Calculated properties

According to vdW-DF-cx, InGa2AlSe4 (space group P3m1) has an E_form of -0.55 eV/atom.
At the vdW-DF-cx level, W2Re2S5Se3 (space group P3m1) (remark: doubtful: it includes the strain energy of another functional's geometry) shows an E_form of -0.53 eV/atom.
According to DFT (LDA), VSnZrSe6 (space group P3m1) (remark: doubtful: it includes the strain energy of another functional's geometry) has an E_form of -0.72 eV/atom.
According to MACE-MPA-0 (machine-learned potential), TlInP2 (space group R3m) has an E_form of -0.02 eV/atom.
According to DFT-PBEsol, Co5AgNi4 (space group P3m1) has an E_form of 0.12 eV/atom.
At the DFT-PBE level, BaSi6 (space group Cmcm) shows an E_form of -0.09 eV/atom.
At the DFT-PBEsol level, NaBiSeTe (space group R3m) shows an E_form of -0.66 eV/atom.
At the DFT-PBEsol level, Sr2RuNbO6 (space group I4/m) shows an E_form of -2.56 eV/atom.
At the DFT-r2SCAN level, PbCdSe2 (space group I4/mcm) shows an E_form of -0.57 eV/atom.
At the DFT (LDA) level, GeSiCSn (space group P3m1) (remark: doubtful: it includes the strain energy of another functional's geometry) shows an E_form of 0.41 eV/atom.
According to SevenNet-0 (machine-learned potential), Hf2Zr4CB5 (space group P3m1) has an E_form of -0.47 eV/atom.
According to DFT-PBEsol, TaNbMoP3 (space group R3) has an E_form of -0.95 eV/atom.